Crystal	Space group	Case	Theory	Remark	Result
SrTeF6	C2/m, #12	(100)-oriented surface, 4.5 Å film	LDA	-	ionization potential (IP) 7.02 eV
TiNi2Al	Fm-3m, #225	(110)-oriented surface, 6.2 Å film	WC	-	density of states N(E) averaged over approximately EF ± 0.2 eV 0.628 states/eV per atom
Pd5CuIn2	Pbam, #55	neutral N interstitial, 32-atom cell	SG4	-	density of states N(E) averaged over approximately EF ± 0.4 eV 0.356 states/eV per atom
PbCaTe2	P4/mmm	-	PBEsol	-	cell volume per atom 32.4 Å3/atom
YAlO2S	P4mm, #99	neutral S vacancy, 40-atom cell	HSE06	-	theoretical width of the largest electronic gap close to EF 2.539 eV; theoretical electronic gap between occupied and empty levels 2.539 eV
BaPdInSn2	I4mm, #107	-	r2SCAN	-	density of states N(E) averaged over approximately EF ± 0.2 eV 0.359 states/eV per atom
A15 Mo3Al	-	Nb dopant on an Al site, 1 in 8	PET-MAD-S 1.6 (machine-learned potential)	-	substitution energy E_sub 1.69 eV
Rb2NaMnF6	I4/mmm, #139	(100)-oriented surface, 11.7 Å film	HSE06	-	mean nearest-neighbour distance 2.152 Å; extent of the slab's atomic coordinates along the surface normal 11.34 Å; min. internuclear distance 1.814 Å
Sr2Pt3Al4Ge	P-4m2	Ga substituting for Ge, 1 in 4	r2SCAN	doubtful	substitution energy E_sub -0.14 eV
MgMoN2	P63/mmc	Au substituting for Mo, 1 in 8	LDA	doubtful: it includes the strain energy of another functional's geometry	substitution energy E_sub 9.34 eV
Ti2Cu3Al3	Pmmm, #47	neutral Al vacancy (site 2 of 3), 32-atom cell, from the pure elements	PBEsol	-	E_form 2.54 eV
Hf2TaS5Te	Cm	sheet, 2 layers	MS-PBEl	doubtful	workfunction 4.77 eV
K5CuBi2	R-3m, #166	-	PET-OMat-S (machine-learned potential)	-	VRH shear modulus G 5.71 GPa; Young's modulus (Voigt–Reuss–Hill average) 15.03 GPa; C11 26.78 GPa; C12 11.54 GPa; C13 3.46 GPa; C33 32.33 GPa
ordered In0.625Al0.375P	Cm, #8	As dopant on a P site (site 1 of 8), 1 in 16	MS-B86bl	-	theoretical width of the largest electronic gap close to EF 1.551 eV; theoretical electronic gap between occupied and empty levels 1.551 eV
Pb3S2Se	P21/m, #11	(010)-oriented surface, 9.0 Å film	HSE06	doubtful: the cells may differ in a second way, such as a distortion that only some of them made, so their differences needn't come from the stated change	ionization potential (IP) 4.75 eV
TaPt2	Immm, #71	-	PET-MAD-S 1.6 (machine-learned potential)	-	formation energy -0.79 eV atom⁻¹
CsRbInBiI6	F-43m	-	PBEsol	-	formation energy -1.07 eV atom⁻¹
Ti6PtAu	Pm-3, #200	Zn dopant on an Au site, 1 in 4	HSE06	doubtful: it includes the strain energy of another functional's geometry	substitution energy E_sub 1.05 eV
ZrTiAg	P4/nmm	-	r2SCAN	-	cell volume per atom 19.1 Å3/atom
MgAgInSe3	Cm	-	r2SCAN	-	formation energy -0.83 eV atom⁻¹
FeCu4Se4	I-42m, #121	-	PBEsol	-	formation energy -0.16 eV atom⁻¹
NbRuFePt	Pmmm, #47	neutral Nb-on-Ru antisite defect, 32-atom cell	r²SCAN-L	-	density of states N(E) averaged over approximately EF ± 0.4 eV 0.742 states/eV per atom; spin polarization around the Fermi energy -19.26 %; net spin magnetic moment per cell 17.73 μB; maximum atom-resolved spin moment 2.471 μB
InAlBP3	Pmn21	(100) surface, 11.1 Å film	PBEsol	-	surface energy 0.64 J/m²
ZrPd9Au2	P4/mmm, #123	Ag dopant on an Au site, 1 in 4	HSE06	-	density of states N(E) averaged over approximately EF ± 0.4 eV 0.520 states/eV per atom